With DFT-HSE06, we obtain for monoclinic ordered Cs0.5Rb0.5AuTeSe2 in C2, no. 5 (remark: doubtful: it includes the strain energy of another functional's geometry) an alloy formation enthalpy from the C2/c parent compounds CsAuTeSe2 and RbAuTeSe2 of 2.296 meV/atom.